Computed values

According to rev-vdW-DF2, the band of the antisymmetric N-C stretch of CH3 bonded to N (mixed with the rock of CH3 bonded to N; 3 modes per cell) at the reacting site after the step O-H* + Mo(NMe2)4 → O-Mo(NMe2)3* + HNMe2 on hydroxylated (101) face of α-cristobalite SiO2 with 4.9 OH nm⁻² present as single silanols (cell covering 1.6 square nanometres) (remark: the product may have lower forms) has a mean length of the stretching bonds of 1.464 Å.